InGaTe₃ in P2₁/c, monoclinic, (010) face, 8.1 Å thick film / HSE06 / calculated lowest direct bandgap: 1.790 eV
Ba₃SrIr₂O₉ in P3̄m1, trigonal / MACE-MPA-0 (machine-learned potential) / E_form: -1.97 eV per atom
Sc₃PtGa₅ in P6̄2m, hexagonal, (101̄0) face, 22.9 Å thick film / r2SCAN+SOC / DOS within ~0.2 eV of E_F: 0.338 states/eV per atom
ThSb, (110) surface slab, thickness ~11 Å, Gd replacing the outermost Th atoms / r2SCAN / magnetic moment per atom: 2.03 μB/atom
ζ′-Au₅Sn, In substituting for Au (next to 10 Au and 2 Sn), 1-in-20 replacement / HSE06 (remark: doubtful) / ΔE_sub: -0.46 eV
RbBrCl₂ in R3̄m, rhombohedral, neutral Rb vacancy, pure-element reservoirs, 48-atom supercell / PBEsol / formation enthalpy: 4.73 eV
IrRh2Pt in R-3m, (11-20) surface, 5.4 Å film / HSE06 / calculated band gap E_g: 0.00 eV
GeC₂N₄ in Pn3̄m, cubic / HSE06 (remark: doubtful: two programs disagree under PBEsol) / mean separation ⟨d⟩ between germanium and its 4 closest neighbors: 1.765 Å
ordered MgSe₀.₅Te₀.₅ in P3m1, trigonal, (112̄0) face, 11.0 Å thick film / HISS / CBM depth below vacuum: 3.01 eV
Y₂Fe₃Al in P6₃/mmc, hexagonal, (101̄0) face, 8.9 Å thick film / r2SCAN / surface energy γ: 1.23 J m-2
GeSi₃C in R3̄m, rhombohedral, neutral C-on-Ge antisite, 40-atom supercell / MS0 / DOS within ~0.4 eV of E_F: 0.077 states/eV per atom
Cs2RbNbOF5 in I4mm, (100) surface, 6.6 Å film / r2SCAN (remark: doubtful: the average over energy may be far from the value at the Fermi level itself, and can even change the other way) / DOS within ~0.2 eV of E_F: 0.747 states/eV per atom
SrPt2CuGa in I-4m2, (100) surface, 6.3 Å film / PBEsol+SOC / surface energy γ: 1.15 J m-2
Zr3Au2Zn4 in C2/m, (001) surface, 14.0 Å film / optB88-vdW (remark: doubtful: it includes the strain energy of another functional's geometry) / surface energy γ: 1.66 J m-2
Ca₃Ir₂Ga in R3̄c, rhombohedral, Ge substituting for Ga, 1-in-4 replacement / MS1 / DOS within ~0.4 eV of E_F: 0.509 states/eV per atom
Mg₃Pt₂Sn₂ in P6₃/mmc, hexagonal, Ag substituting for Mg (11-fold site), 1-in-18 replacement / PBEsol / DOS within ~0.4 eV of E_F: 0.311 states/eV per atom